Computed values

zinc-blende AlAs(110), 8.1 Å film by BLYP → calculated smallest direct gap 1.853 eV [measured: bulk AlAs (zincblende, F-43m): smallest direct gap 3.14 eV (300 K, transmission)]